With r2SCAN+rVV10, we obtain for one Xe atom in organosilicate glass (SiCOH) with CH3/Si = 2/3 (Si27C18O45H54 model) (energetically preferred site in one glass model, centered 2.69 Å from the nearest atom of the unperturbed network, closest approach Xe–H at 2.98 Å, guest at rest) (remark: the glass is a bond-switching model) an atoms-in-molecules (AIM) charge on xenon of 0.04 e, a maximum atomic displacement of the glass of 0.38 Å and an energy cost of deforming the glass of 0.06 eV.

With r2SCAN+rVV10, we obtain for one Xe atom in fluorosilicate glass (SiOF) with 7% F (modelled as Si36F8O68) (at one cell's lowest site, centred 3.01 Å from the nearest atom of the undisturbed glass, closest contact Xe to F 3.14 Å, at rest) (remark: the glass is a bond-switching model) an atoms-in-molecules (AIM) charge on xenon of 0.05 e, a maximum atomic displacement of the glass of 0.19 Å and an energy cost of deforming the glass of 0.04 eV.